{"compound": "LiSbZr2O6", "space_group": "No. 12", "method": "MACE-MPA-0 (machine-learned potential)", "formation energy per atom [eV/atom]": -2.7}
{"compound": "HfTiVN3", "space_group": "No. 156", "system": "+0.8% (10-10) biaxial strain", "method": "AM05", "calculated band gap [eV]": 0.0}
{"compound": "MoReS2Se2", "space_group": "No. 160", "method": "PBE+D3(BJ)", "near-Fermi-level density of states (DOS, window half-width ≈ 0.2 eV) [states/eV per atom]": 0.526}
{"compound": "BaSrZr2O6", "space_group": "No. 123", "system": "+2% biaxial strain parallel to (001), zero out-of-plane strain", "method": "GGA-PBEsol", "average of the two in-plane principal stresses (tension taken as positive) [GPa]": 7.300}
{"compound": "FePt2Ni9", "space_group": "No. 123", "system": "[001] axis strained uniaxially by +2%", "method": "r²SCAN", "total magnetic moment per atom [Bohr magnetons per atom]": 0.9}
{"compound": "SrCaRu2O6", "space_group": "No. 121", "system": "under an applied pressure of 12 GPa", "method": "vdW-DF", "near-Fermi-level density of states (DOS, window half-width ≈ 0.2 eV) [states/eV per atom]": 0.566, "spin polarization ratio near the Fermi energy [%]": -26.82, "largest atomic spin magnetic moment [μB]": 1.082}
{"compound": "Sn2GeSiO8", "space_group": "No. 47", "system": "[100] axis strained uniaxially by -0.8%", "method": "vdW-DF-C09", "hole effective mass (harmonic mean over directions) [m_e]": 1.618}
{"compound": "Bi2InGaO6", "space_group": "No. 187", "method": "GGA-PBE", "hole effective mass (harmonic mean over directions) [m_e]": 1.351}
{"compound": "Mo3ReS8", "space_group": "No. 187", "system": "+3% (0001) biaxial strain", "method": "HSE03", "calculated band gap [eV]": 0.0}
{"compound": "Sn3SiC4", "space_group": "No. 38", "system": "ordered Imm2 structure", "method": "MACE-MPA-0 (machine-learned potential)", "bulk modulus B0 [GPa]": 153}
{"compound": "Pb2NBr", "space_group": "R-3m", "system": "on the lattice of Pb2NI", "method": "GGA-PBE", "near-Fermi-level density of states (DOS, window half-width ≈ 0.2 eV) [states/eV per atom]": 0.129}
{"compound": "PbSnSbCl", "space_group": "No. 160", "system": "+2% (0001) biaxial strain", "method": "GGA-PBEsol", "out-of-plane strain ε⊥ for the (0001) orientation [%]": -2.947}
{"compound": "MgAg2SiS4", "space_group": "No. 82", "method": "GGA-PBEsol", "formation energy per atom [eV/atom]": -0.7}
{"compound": "HfPtSe4", "space_group": "P2/m", "method": "PET-OMAD-S+D3(BJ) (machine-learned potential)", "remark": "without LO-TO splitting", "ω_max(Γ) [cm^-1]": 232}
{"compound": "η′-Cu6Sn5", "method": "GGA-PBEsol", "near-Fermi-level density of states (DOS, window half-width ≈ 0.4 eV) [states/eV per atom]": 0.330}
{"compound": "TaHfN2", "space_group": "No. 123", "method": "PET-OMat-S (machine-learned potential)", "cell volume per atom [Å^3/atom]": 11}
{"compound": "1T-PtSe2", "space_group": "P-3m1", "method": "r2SCAN+rVV10", "remark": "doubtful: it includes the strain energy of another functional's geometry", "formation energy per atom [eV/atom]": -0.4}
{"compound": "Sr3Co2O5", "space_group": "No. 71", "method": "PBE+U", "formation energy per atom [eV/atom]": -2.3}
{"compound": "BaAl2SnO6", "space_group": "No. 123", "method": "PET-OMAD-S (machine-learned potential)", "cell volume per atom [Å^3/atom]": 11}
{"compound": "NbWMo2", "space_group": "No. 10", "method": "DFT-LDA", "calculated band gap [eV]": 0.0}
{"compound": "Fe4Co3Ni", "space_group": "No. 229", "method": "MEAM (force field)", "lowest optical-branch frequency at the BZ center (negative for an imaginary mode) [cm^-1]": 62.34}
{"compound": "In2Al2As3Sb", "space_group": "No. 6", "method": "r²SCAN", "a-axis lattice constant [Å]": 6.010, "lattice parameter b [Å]": 4.253, "c-axis lattice parameter [Å]": 8.490, "calculated density [g cm⁻³]": 4.822, "average nearest-neighbour interatomic distance [Å]": 2.526, "β (conventional cell) [°]": 90.21}
{"compound": "Pd2AuAg", "space_group": "Pmm2", "method": "GGA-PBE", "near-Fermi-level density of states (DOS, window half-width ≈ 0.2 eV) [states/eV per atom]": 0.542, "avg. Fermi velocity vF [10⁵ m/s]": 5.221}
{"compound": "Ge2CO2", "space_group": "No. 119", "method": "PBE+D3", "formation energy per atom [eV/atom]": -0.7}